Simulation summary

DFT-PBEsol run on Si(111):H with one H on every atop site, band of the bend of SiH bonded to three Si (6 modes per cell) at the reacting site after the step Si-H* + MoO2Cl2 → Si-MoO2Cl* + HCl, in-plane cell area of 1.2 nm² (remark: the product may have lower forms) finished: harmonic wavenumber (intensity-weighted mean) = 591 cm-1
DFT-PBEsol run on Q³ α-cristobalite SiO2(101) surface (4.9 SiOH nm⁻²), band of the Si-O stretch of OH bonded to Si (mixed with the motion of the slab's own bonds; bend of OH bonded to Si; 2 modes per cell) at the reacting site after the step O-H* + SiH2I2 → O-SiH2I* + HI, in-plane cell area of 1.6 nm² (remark: such values missed their lab check in r2SCAN+rVV10; the product may have lower forms) finished: harmonic wavenumber (intensity-weighted mean) = 930 cm-1